DFT results

| Compound | Space group | Case | Functional | Result |
|---|---|---|---|---|
| MgS₂Se₂Zn₃ | R3m, #160 | - | TASK | computed direct gap E_g,dir 1.238 eV |
| barium yttrium fluoride (BaYF₅) | P4/mmm, #123 | -2.25% biaxial (001) strain at constant perpendicular cell length | HISS | computed direct gap E_g,dir 9.891 eV |
| Ca₃S₂Te | P-3m1, #164 | (0001) in-plane biaxial strain of -1.5% | HSE | computed direct gap E_g,dir 2.844 eV |
| radium tin oxide (RaSnO₃) | Pm-3m, #221 | - | DD-r2SCANH | computed direct gap E_g,dir 3.144 eV |
| Mg3AlGaSe6 | R3m | +3% uniaxial strain along [1-100] | HISS+SOC | computed direct gap E_g,dir 0.718 eV |
| Au2BrI | P-421m | at 1 GPa | DSH | computed direct gap E_g,dir 2.887 eV |
| alpha-magnesium sulfate | - | pressurized to 5 GPa | HSE | computed direct gap E_g,dir 8.304 eV |
| AlIn₄P₃Sb₂ | Imm2, #44 | - | r2SCAN+D3(BJ)+SOC | computed direct gap E_g,dir 0.371 eV |
| Pt₃S₃Se₅Ti | Pm, #6 | keeping the ZrPt₃S₃Se₅ lattice | HSE06+D3(BJ) | computed direct gap E_g,dir 0.690 eV |
| KNa2P | Fm-3m | - | HSE12 | computed direct gap E_g,dir 1.996 eV; reciprocal of the direction-averaged inverse hole effective mass 0.390 m₀; Voigt–Reuss–Hill shear modulus 16.11 GPa; Hill Young's modulus E_H 40.01 GPa; elastic constant C11 44.83 GPa; elastic constant C12 16.35 GPa |
| Ag₄CsKRb₂S₄ | C2/m, #12 | - | r²SCAN | computed direct gap E_g,dir 0.784 eV |
| MgInAlO4 | R3m | +2% uniaxial strain along [0001] | PBEsol0 | computed direct gap E_g,dir 5.074 eV |
| Mg₃S₂Se₄Zn₃ | Cm, #8 | +2% [010] uniaxial strain, lateral dimensions fixed | HSE | computed direct gap E_g,dir 2.966 eV; E_strained − E_unstrained 2.647 meV/atom; uniaxial stress (+ tensile, − compressive) 1.775 GPa |
| AuGaO2 | R-3m | at 5 GPa | r2SCAN+rVV10 | computed direct gap E_g,dir 2.239 eV |
| CsNaSeF6 | P312 | +2% biaxial strain in the (0001) plane | r²SCAN | computed direct gap E_g,dir 4.857 eV |
| tetragonal BaO2 | I4/mmm | -4.5% biaxial strain in the (110) plane, other dimensions held | evGW0@r2SCAN | computed direct gap E_g,dir 4.058 eV |